Computed values

| Crystal | Space group | Case | Theory | Result | measured |
|---|---|---|---|---|---|
| In3AuPd4 | #123 | neutral gold antisite on the palladium site, 32-atom cell | r2SCAN+SOC | D(E) averaged from about 0.4 eV below to about 0.4 eV above E_F 0.342 states/eV per atom | - |
| Al4Ag3AuSr2 | #21 | silicon incorporated on the aluminum sublattice (site 2 of 3), 1 in 12 | PBEsol | D(E) averaged from about 0.4 eV below to about 0.4 eV above E_F 0.454 states/eV per atom | - |
| AlAgPdPt | #99 | - | HSE06 | D(E) averaged from about 0.4 eV below to about 0.4 eV above E_F 0.220 states/eV per atom | - |
| Pt3Fe | #123 | - | r2SCAN+rVV10 | D(E) averaged from about 0.4 eV below to about 0.4 eV above E_F 0.698 states/eV per atom; max. atomic spin moment m_s 3.614 μB | Pt3Fe (Cu3Au type, Pm-3m): ordered moment = 3.3 μB (for Fe, 0 K, saturation moment) |